Calculated properties

Within r2SCAN on r2SCAN+rVV10 geometries, a surface Al atom (bonded to 3 O, and to Cl of the adsorbate; 0.3 Å above the adsorbate-free surface's top heavy atom) beside reacted SiCl4 (split into Cl3Si (on Al and O) and Cl (on Al)) on clean (0001) face of Al2O3 in the alpha phase (surface coverage 0.73 nm⁻²) (remark: other products may be lower) is found to have a ground-state QTAIM charge of Al of 2.46 e and a QTAIM charge of Al in the presence of the core hole, including the hole's charge of 2.88 e.